Calculated properties

DFT (r2SCAN) predicts that NbCoAl (space group No. 74) has a formation energy of -0.37 eV/atom. DFT (r2SCAN) predicts that BaLaTaO₅ (space group No. 19) (non-spin-polarized) has a formation energy of -3.40 eV/atom. r2SCAN+rVV10 gives Mo₃As₅ (space group No. 12) a formation energy of -0.22 eV/atom. DFT (r2SCAN) predicts that MgInO₂ (space group No. 143) has a formation energy of -2.17 eV/atom. DFT (r2SCAN) predicts that K6CdP2Te (space group R-3m) has a formation energy of -0.70 eV/atom. DFT (r2SCAN) predicts that Ca₃Zn₂O₅ (space group No. 31) has a formation energy of -2.55 eV/atom. DFT (r2SCAN) predicts that Sr₂YAlO₅ (space group No. 12) has a formation energy of -3.37 eV/atom. DFT (r2SCAN) gives Ca3MoO5 (space group C2/c) a formation energy of -2.80 eV/atom. DFT (r2SCAN) gives CoNiIr₃In₂ (space group No. 39) a formation energy of -0.01 eV/atom. DFT (r2SCAN) gives Ga₇C (space group No. 8) a formation energy of 0.04 eV/atom. DFT (r2SCAN) gives Zr₃O₂ (space group No. 31) a formation energy of -2.26 eV/atom. r2SCAN+rVV10 predicts that AgZn₂BSe₄ (space group No. 121) has a formation energy of -0.48 eV/atom. r2SCANh predicts that α-Na₂Ti₃Cl₈ has a formation energy of -1.98 eV/atom. r2SCAN+rVV10 gives CuGaP (space group No. 143) a formation energy of -0.26 eV/atom. DFT (r2SCAN) gives NaBa₂BrO₆ (space group No. 225) a formation energy of -1.56 eV/atom. DFT (r2SCAN) gives In6Mo7N14 (space group P63/m) a formation energy of -0.17 eV/atom. DFT (r2SCAN) gives Ti₂MnIr (space group No. 123) a formation energy of -0.67 eV/atom. DFT (r2SCAN) predicts that Ti₃Mn₃Sn₂ (space group No. 224) has a formation energy of -0.25 eV/atom. r2SCAN+rVV10 predicts that AgSbTe₃ (space group No. 5) has a formation energy of -0.07 eV/atom. r2SCAN+U predicts that FrFe₂Cl₇ (space group No. 13) has a formation energy of -1.32 eV/atom. r2SCAN+rVV10 predicts that AgTaSb2S6 (space group P-1) has a formation energy of -0.53 eV/atom. DFT (r2SCAN) gives SrLaFeTiSiN₃ (space group No. 129) a formation energy of -1.30 eV/atom. r2SCAN+rVV10 gives InSnSiN₃ (space group No. 31) a formation energy of -0.48 eV/atom. DFT (r2SCAN) predicts that TcMn₄Os₃ (space group No. 187) has a formation energy of 0.01 eV/atom.